Calculated properties

formula & system & method & remark & result \\
\hline
amorphous oxide of In and Zn in the atomic ratio 1:1 & O atom (bonded to 2 In and 2 Zn at 1.96 to 2.19 Å), pristine, quenched model 7 & LAK on r2SCAN geometries & such values missed their lab check; a learned potential made the glass & quadrupole coupling C_Q of ¹⁷O -2.26 MHz \\
amorphous Ga2O3 & O atom (bonded to 3 Ga; 2.92 Å from the defect) at an O vacancy (charge 0; the missing O was bonded to 4 Ga; nearest metals Ga at 2.0 Å, Ga at 2.1 Å, Ga at 2.3 Å, Ga at 2.3 Å and Ga at 3.1 Å) & LAK on r2SCAN geometries & such values missed their lab check; a learned potential made the glass & quadrupole coupling C_Q of ¹⁷O 5.44 MHz \\
amorphous In-Ga oxide (In:Ga = 1:5) & O atom (bonded to 3 Ga; 2.74 Å from the defect) at an O vacancy holding one H (charge -1; as H on metal; the missing O was bonded to 1 In and 2 Ga; nearest metals Ga at 1.6 Å, Ga at 2.0 Å, In at 2.2 Å, Ga at 3.3 Å and Ga at 3.3 Å) & HSE06 on r2SCAN geometries & such values missed their lab check; a learned potential made the glass; metals trap two of the electrons, and in HSE06 such forms are almost never as stable as charge +1 & quadrupole coupling C_Q of ¹⁷O 4.73 MHz \\
amorphous oxide of In and Ga in the atomic ratio 2:1 & O atom (bonded to 3 In and 1 Ga; 2.49 Å from the defect) at an O vacancy (charge +2; the missing O was bonded to 4 In; nearest metals In at 1.8 Å, In at 2.3 Å, In at 2.5 Å, In at 2.8 Å and Ga at 3.5 Å) & LAK on r2SCAN geometries & such values missed their lab check; a learned potential made the glass; includes a lasting rearrangement of the glass & quadrupole coupling C_Q of ¹⁷O 3.07 MHz \\
amorphous oxide of Ga and Zn in the atomic ratio 1:1 & O atom (bonded to 2 Ga and 1 Zn; 3.55 Å from the defect) at an O vacancy (charge +2; the missing O was bonded to 1 Ga and 3 Zn; nearest metals Ga at 2.1 Å, Zn at 2.7 Å, Zn at 2.8 Å, Zn at 2.9 Å and Ga at 3.2 Å) & LAK on r2SCAN geometries & such values missed their lab check; a learned potential made the glass; includes a lasting rearrangement of the glass & quadrupole coupling C_Q of ¹⁷O 5.35 MHz \\
amorphous In-Zn oxide (In:Zn = 1:2) & O atom (bonded to 3 In and 1 Zn; 3.40 Å from the defect) at an O vacancy with two H 4.3 Å away (charge 0; as two H on metals; the missing O was bonded to 4 In; the metals nearest to the vacant site are In at 2.2 Å, In at 2.7 Å, In at 2.7 Å, In at 2.9 Å and Zn at 3.0 Å) & LAK on r2SCAN geometries & such values missed their lab check; a learned potential made the glass; includes a lasting rearrangement of the glass & quadrupole coupling C_Q of ¹⁷O 2.02 MHz \\
amorphous oxide with a metal composition of In:Ga:Zn = 2:3:1 & O atom (bonded to 1 Ga and 3 Zn; 3.30 Å from the defect) at an O vacancy holding one H (charge -1; as H on metal; the missing O was bonded to 1 In, 2 Ga and 1 Zn; nearest metals Zn at 1.6 Å, Ga at 2.0 Å, Ga at 2.1 Å, In at 2.5 Å and Ga at 2.9 Å) & LAK on r2SCAN geometries & such values missed their lab check; a learned potential made the glass; it may ionize in a larger cell; metals trap two of the electrons, and in HSE06 such forms are almost never as stable as charge +1 & quadrupole coupling C_Q of ¹⁷O -2.66 MHz \\
amorphous In-Ga-Zn oxide (In:Ga:Zn = 3:2:1) & O atom (bonded to 1 In and 2 Ga; 2.62 Å from the defect) at interstitial H (charge -1; as H on metal; nearest metals In at 1.8 Å, Ga at 2.0 Å, Zn at 2.0 Å, Ga at 2.8 Å and Ga at 3.1 Å) & HSE06 on r2SCAN geometries & such values missed their lab check; a learned potential made the glass; usually not the lowest form at this charge; the sign means little, as η is near 1 & quadrupole coupling C_Q of ¹⁷O -4.41 MHz \\
amorphous oxide with a metal composition of In:Ga:Zn = 1:3:2 & O atom (bonded to 1 In and 2 Ga; 3.78 Å from the defect) at interstitial H (charge +1; as a hydroxyl; nearest metals Zn at 2.5 Å, Zn at 2.5 Å, In at 2.6 Å, In at 2.7 Å and In at 2.8 Å) & LAK on r2SCAN geometries & such values missed their lab check; a learned potential made the glass; the sign means little, as η is near 1 & quadrupole coupling C_Q of ¹⁷O 2.84 MHz \\
amorphous In-Ga-Zn oxide (In:Ga:Zn = 3:1:1) & O atom (bonded to 1 In, 1 Ga and 1 Zn; 2.90 Å from the defect) at interstitial H (charge -1; as a hydroxyl; nearest metals Zn at 2.6 Å, In at 2.9 Å, In at 2.9 Å, Ga at 3.0 Å and In at 3.1 Å) & HSE06 on r2SCAN geometries & such values missed their lab check; a learned potential made the glass; it may ionize in a larger cell; metals trap two of the electrons, and in HSE06 such forms are almost never as stable as charge +1 & quadrupole coupling C_Q of ¹⁷O 3.24 MHz \\
amorphous oxide with a metal composition of In:Ga:Zn = 2:1:2 & O atom (bonded to 1 In and 2 Ga; 3.24 Å from the defect) at an O vacancy (charge +2; the missing O was bonded to 2 In, 1 Ga and 1 Zn; nearest metals Ga at 1.6 Å, Zn at 1.9 Å, In at 2.5 Å, In at 2.7 Å and In at 3.3 Å) & LAK on r2SCAN geometries & such values missed their lab check; a learned potential made the glass; includes a lasting rearrangement of the glass & quadrupole coupling C_Q of ¹⁷O 5.61 MHz \\
amorphous oxide with a metal composition of In:Ga:Zn = 1:1:2 & O atom (bonded to 4 Zn; 3.96 Å from the defect) at interstitial H (charge -1; as a hydroxyl; nearest metals Zn at 2.4 Å, Zn at 2.5 Å, Zn at 2.5 Å, Ga at 2.5 Å and Zn at 2.9 Å) & HSE06 on r2SCAN geometries & such values missed their lab check; a learned potential made the glass; it may ionize in a larger cell; metals trap two of the electrons, and in HSE06 such forms are almost never as stable as charge +1 & quadrupole coupling C_Q of ¹⁷O -1.97 MHz \\
amorphous oxide of In and Zn in the atomic ratio 1:3 & O atom (bonded to 2 In and 2 Zn at 1.96 to 2.18 Å), pristine, quenched model 6 & LAK on r2SCAN geometries & such values missed their lab check; a learned potential made the glass & quadrupole coupling C_Q of ¹⁷O 1.02 MHz \\
amorphous oxide of In and Zn in the atomic ratio 1:5 & O atom (bonded to 4 Zn; 3.89 Å from the defect) at interstitial H (charge -1; as a hydroxyl; nearest metals Zn at 2.4 Å, Zn at 2.5 Å, Zn at 2.7 Å, Zn at 2.8 Å and In at 2.8 Å) & HSE06 on r2SCAN geometries & such values missed their lab check; a learned potential made the glass; it may ionize in a larger cell; metals trap two of the electrons, and in HSE06 such forms are almost never as stable as charge +1; includes a lasting rearrangement of the glass & quadrupole coupling C_Q of ¹⁷O 2.80 MHz \\
amorphous oxide of In and Ga in the atomic ratio 1:2 & O atom (bonded to 3 In at 2.10 to 2.13 Å), pristine, quenched model 6 & r2SCAN with semicore states & such values missed their lab check; a learned potential made the glass & quadrupole coupling C_Q of ¹⁷O 4.49 MHz \\
amorphous Ga-Zn oxide (Ga:Zn = 2:1) & O atom (bonded to 3 Ga; 2.64 Å from the defect) at an O vacancy holding one H (charge -1; as H on metal; the missing O was bonded to 2 Ga and 2 Zn; nearest metals Ga at 1.8 Å, Zn at 2.1 Å, Zn at 2.1 Å, Ga at 2.4 Å and Ga at 3.3 Å) & r2SCAN meta-GGA & such values missed their lab check; a learned potential made the glass; metals trap two of the electrons; includes a lasting rearrangement of the glass & quadrupole coupling C_Q of ¹⁷O 5.24 MHz; field-gradient asymmetry η 0.33 \\
amorphous oxide with a metal composition of In:Ga:Zn = 2:1:3 & O atom (bonded to 2 In, 1 Ga and 1 Zn; 3.75 Å from the defect) at interstitial H (charge -1; as H on metal; nearest metals Zn at 1.7 Å, In at 1.8 Å, Zn at 2.7 Å, Zn at 2.8 Å and Zn at 3.0 Å) & r2SCAN meta-GGA & such values missed their lab check; a learned potential made the glass; usually not the lowest form at this charge; includes a lasting rearrangement of the glass & quadrupole coupling C_Q of ¹⁷O 3.19 MHz; field-gradient asymmetry η 0.89 \\
amorphous In-Ga-Zn oxide (In:Ga:Zn = 1:2:1) & O atom (bonded to 1 In, 1 Ga and 1 Zn at 1.84 to 2.07 Å), defect-free, quenched sample 6 & LAK on r2SCAN geometries & such values missed their lab check; a learned potential made the glass & quadrupole coupling C_Q of ¹⁷O 4.38 MHz \\
amorphous oxide of In and Zn in the atomic ratio 5:1 & O atom (bonded to 3 In; to 4 In without the defect; 3.02 Å from the defect) at an O vacancy (charge 0; the missing O was bonded to 3 In; nearest metals In at 1.5 Å, In at 1.9 Å, In at 2.7 Å, In at 2.8 Å and Zn at 2.9 Å) & LAK on r2SCAN geometries & such values missed their lab check; a learned potential made the glass & quadrupole coupling C_Q of ¹⁷O 1.86 MHz \\
InGaZnO$_{4}$ in a low-density amorphous state at 5.53 g/cm³ & O atom (bonded to 1 Ga and 2 Zn; 2.99 Å from the defect) at two interstitial H from a split H2 (charge 0; as one H on metal and a hydroxyl; the metals nearest to either H are Zn at 1.7 Å, Zn at 1.7 Å, Zn at 2.3 Å, Ga at 2.4 Å and Ga at 2.6 Å) & HSE06 on r2SCAN geometries & such values missed their lab check; a learned potential made the glass & quadrupole coupling C_Q of ¹⁷O 4.95 MHz \\
amorphous oxide of Ga and Zn in the atomic ratio 5:1 & O atom (bonded to 3 Ga; 3.41 Å from the defect) at interstitial H (charge -1; as H on metal; nearest metals Ga at 1.5 Å, Zn at 2.1 Å, Ga at 2.5 Å, Ga at 2.8 Å and Ga at 2.9 Å) & r2SCAN meta-GGA & such values missed their lab check; a learned potential made the glass; usually not the lowest form at this charge & quadrupole coupling C_Q of ¹⁷O 3.52 MHz; field-gradient asymmetry η 0.66 \\
amorphous In-Ga-Zn oxide (In:Ga:Zn = 1:3:6) & O atom (bonded to 1 Ga and 3 Zn; 3.36 Å from the defect) at an O vacancy with one H 4.0 Å away (charge -1; as H on metal; the missing O was bonded to 2 Ga and 2 Zn; the metals nearest to the vacant site are Ga at 1.3 Å, Zn at 1.8 Å, Zn at 2.0 Å, Zn at 3.1 Å and Ga at 3.6 Å) & HSE06 on r2SCAN geometries & such values missed their lab check; a learned potential made the glass; metals trap two of the electrons, and in HSE06 such forms are almost never as stable as charge +1; includes a lasting rearrangement of the glass & quadrupole coupling C_Q of ¹⁷O 2.50 MHz \\
amorphous oxide of Ga and Zn in the atomic ratio 1:5 & O atom (bonded to 1 Ga and 3 Zn at 1.89 to 2.23 Å), pristine, quenched model 3 & r2SCAN with semicore states & such values missed their lab check; a learned potential made the glass & quadrupole coupling C_Q of ¹⁷O 2.67 MHz \\
amorphous In-Ga-Zn oxide (In:Ga:Zn = 3:1:2) & O atom (bonded to 1 In, 1 Ga and 1 Zn; 3.23 Å from the defect) at interstitial H (charge -1; as a hydroxyl; nearest metals Ga at 2.4 Å, Ga at 2.5 Å, In at 2.6 Å, In at 2.7 Å and Zn at 3.2 Å) & HSE06 on r2SCAN geometries & such values missed their lab check; a learned potential made the glass; it may ionize in a larger cell; metals trap two of the electrons, and in HSE06 such forms are almost never as stable as charge +1 & quadrupole coupling C_Q of ¹⁷O 5.42 MHz \\